DFT results

ZnY₂As₂Se (space group R3m, no. 160) by r2SCAN+rVV10 -> calculated energy gap 0.38 eV
SnCo₂Zn₁₁Cd₄S₁₈ (space group P3m1, no. 156) by HSE06 -> calculated minimum direct band gap 2.18 eV
iron selenide (FeSe₂) (space group P3̄m1, no. 164) by r2SCAN+rVV10 -> maximum local magnetic moment 2.67 μ_B, Js 0.00 T, abs((N_↑ − N_↓)/(N_↑ + N_↓)) at EF 0.00 %, lowest energy among non-FM spin configurations, referenced to FM -15 meV per magnetic atom
magnesium manganese scandium oxide (MgMnScO₄) (space group P4/nmm, no. 129) by r2SCAN+U (remark: the magnetic order is undecided) -> magnetic moment per atom 0.56 μB per atom
intermetallic Nb₃MoMn₈Sn₄ (space group Pm3̄m, no. 221) by r2SCAN -> shear modulus 45 GPa, elastic modulus 120 GPa
VNb₃TiTe₂Se₆ (space group P6₃/mmc, no. 194), (0001) slab by PBEsol -> surface formation energy 0.70 J/m^2
barium gallium selenide (Ba₂Ga₂Se₅) (space group Pbca, no. 61) by r2SCAN -> ρ_calc 5.08 g cm⁻³, crystal binding energy relative to isolated atoms 4.02 eV per atom
lanthanum copper silicide (LaCu₅Si) (space group C2/m, no. 12) by r2SCAN -> V/N 15.7 Å3/atom